First-principles data

According to PBEsol, Ga3ZnSc3Ge2 (P-62m, no. 189) (remark: without LO-TO splitting) has a highest Γ-point phonon frequency of 246 cm⁻¹.
According to PBEsol, Ni2CoTi (P4/mmm, no. 123) has a unit-cell parameter a of 3.504 angstrom and a c of 3.641 angstrom.
At the r²SCAN level, the (11-20) surface of HfN (P63/mmc) (7.9 Å film) shows a surface energy σ of 2.65 J m⁻².
According to HSE06, the (100) surface of GaIr2Ti (I4/mmm, no. 139) (film thickness 4.1 Å) (remark: doubtful: it includes the strain energy of another functional's geometry) has a surface energy σ of 2.57 J m⁻².
At the LDA level, the (11-20) surface of Cd3MgSTe3 (R3m, no. 160) (film thickness 8.9 Å) (remark: doubtful: it includes the strain energy of another functional's geometry) shows a surface energy σ of 0.38 J m⁻².
According to r²SCAN, FrCuCl3 (C2/c) has a maximum site-projected spin moment of 0.582 μ_B.
At the r²SCAN level, a Sb_{Cd} center (site 2 of 2) in Cd3CaO4 (P4/mmm, no. 123) (dopant: Sb, 16.7%) shows a unit-cell parameter a of 3.442 angstrom, a c of 9.434 angstrom, an avg. dopant–NN distance (6 neighbors) of 2.381 angstrom and a ΔV_atom/V_atom of 4.752 %.
According to r²SCAN, a (100)-oriented film of Ni2Co3Fe2 (approximately 8 Å thick, indexed in the unit cell of the ordered structure) has an electronic density of states near the Fermi level (within about 0.2 eV) of 0.714 states/eV per atom, a spin polarisation near the Fermi level of -62.15 % and a maximum site-projected spin moment of 3.219 μ_B.